Computed values

Formula & Space group & System & Functional & Remark & Result \\
\hline
CuIrS$_{2}$ & No. 11 & - & DFT-r2SCAN & - & lattice constant a 6.199 Å; lattice constant b 3.582 Å; lattice constant c 6.909 Å \\
HfTiPtS$_{6}$ & No. 156 & arsenic on the sulfur site (site 6 of 6), substituted fraction x = 1/24 & MVS & doubtful: the moment doesn't fit the electron count, so bands are partly filled on this k-mesh & net spin moment of the cell 0.750 μB; largest spin moment on one atom 0.156 μB \\
Ba$_{3}$MnSb$_{2}$O$_{6}$ & No. 147 & lanthanum on the barium site (9-fold site), substituted fraction x = 1/9 & BEEF-vdW & - & density of states within about 0.4 eV of the Fermi level 0.182 states/eV per atom; spin polarisation near the Fermi level 15.29 %; net spin moment of the cell 14.02 μB; largest spin moment on one atom 4.298 μB \\
Sr2Ir4SnSb3 & P-4m2 & neutral Sr vacancy, 30-atom cell & DFT-HSE06 & - & density of states within about 0.4 eV of the Fermi level 0.416 states/eV per atom \\
PtRh$_{2}$S$_{4}$ & No. 141 & neutral xenon interstitial, 28-atom host supercell, chemical potentials taken from the elemental phases & DFT-HSE06 & doubtful: it includes the strain energy of another functional's geometry & formation energy 6.45 eV \\
MgCdTeS & No. 8 & - & DFT-HSE06 & - & theoretical band gap 2.10 eV \\
Hf$_{6}$TiN$_{7}$ & No. 139 & carbon on the nitrogen site (site 3 of 4), x_C = 14.3% & DFT-PBEsol & - & density of states within about 0.4 eV of the Fermi level 0.313 states/eV per atom \\
ScNi$_{4}$As$_{2}$ & No. 136 & yttrium on the scandium site, substituted fraction x = 1/4 & DFT (LDA) & doubtful: it includes the strain energy of another functional's geometry & substitution energy -0.26 eV \\